First-principles data

amorphous SiO2/HfO2 with an oxide layer of 50% Ba and 50% Nb was studied in r2SCAN meta-GGA (remark: a learned potential made the glass), where its shift in threshold voltage equals -0.804 V, its thickness increment Δt equals 3.20 Å and its formation energy per cation from the crystalline oxide equals -1.07 eV.

Fm-3m CsF(100) on P63mc InN(11-20) was studied in r2SCAN+rVV10 with HSE06 band edges, where its hole barrier from CsF into InN equals -4.05 eV and its electron barrier from InN into CsF equals 2.62 eV.

Within r2SCAN+rVV10, R32 Ni3Se2(10-11) on F-43m GaAs(110) is found to have a shortest distance across the interface of 2.32 Å and an interface dipole of 0.307 eV.

a rhombohedral NaErS2(0001)/hexagonal ZnO(0001)B junction, fit 2 was studied in r2SCAN+rVV10, where its work of separation per unit area equals 1.56 J/m^2 and its shortest distance across the interface equals 2.26 Å.

Within r2SCAN+rVV10, a 1T'-MoTe2(001)/C15 LuIr2(100) junction is found to have a work of separation per unit area of 1.46 J/m^2, a shortest distance across the interface of 2.58 Å and a ΔΦ (MoTe2 relative to LuIr2) of -0.162 eV.

Within r2SCAN+rVV10, a cubic PbS(100)/hexagonal Li3P(10-11) junction, fit 2 is found to have a work of separation per unit area of 0.891 J/m^2, a shortest distance across the interface of 2.38 Å and an interface dipole of 1.13 eV.

a tetragonal Cu2CdSiTe4(110)/rhombohedral RbHoS2(10-14) junction was studied in r2SCAN+rVV10, where its work of separation per unit area equals 0.405 J/m^2, its shortest distance across the interface equals 2.19 Å and its interface dipole equals 0.644 eV.

The (1 0 3) surface plane of praseodymium indium hydride (Pr2InH2) (I4/mmm, no. 139) was studied in r2SCAN meta-GGA, where its γ_surf equals 0.93 J/m^2.

Within r2SCAN+rVV10, a cubic ScPt3(110)/cubic CoAl2O4(110) junction, fit 2 is found to have a shortest distance across the interface of 1.93 Å and an interface dipole of -1.36 eV.

amorphous Nb0.8Zr0.2O2.4 on 4H-SiC was studied in r2SCAN with hybrid band edges (remark: a learned potential made the glass; this method failed a lab check: barrier for electrons), where its electron injection barrier equals -0.289 eV.

Ni2Pd13 (P-1) was studied in r2SCAN meta-GGA, where its enthalpy of formation equals 0.00 eV per atom.

a rhombohedral RbHoS2(0001)/hexagonal CdS(10-10) junction was studied in r2SCAN+rVV10, where its work of separation per unit area equals 0.307 J/m^2, its shortest distance across the interface equals 3.54 Å and its interface dipole equals -2.45 eV.

monolayer GaTe contacted by Ru(10-10) was studied in r2SCAN+rVV10 (remark: the sheet didn't stay whole), where its work of adhesion W_adh for rigid separation equals 3.33 J/m^2, its interface distance d equals 1.82 Å, its work function Φ of the contact equals 4.83 eV and its change in vacuum level upon adsorption of the 2D material equals -0.351 eV.

Within r2SCAN+rVV10, a CrB-type NiB(010)/cubic ScPdSb(100) junction (remark: this method failed a lab check: work of separation) is found to have a work of separation per unit area of 2.04 J/m^2.

Within r2SCAN+rVV10 with HSE06 band edges, the 2D heterostructure BiClTe/BiOBr (remark: this method failed a lab check: barrier for holes) is found to have a hole barrier from BiOBr into BiClTe of -1.96 eV.

Within HSE06 + SOC, AlSb/CdSe on AlSb(110) (remark: this method failed a lab check: barrier for electrons) is found to have an electron barrier from AlSb into CdSe of -1.36 eV.